| compound | space group | theory | formation energy from the elements [eV atom⁻¹] | measured |
|---|---|---|---|---|
| Th2S3 | Pnma, No. 62 | PBEsol | -2.03 | formation enthalpy -262 kcal/mol (298 K) |
| YCo3B2 | P6/mmm, No. 191 | revPBE | -0.47 | - |
| Cs2SnI6 double perovskite | - | r2SCANh | -1.10 | - |
| B6O | R-3m | optB86b-vdW | -0.74 | - |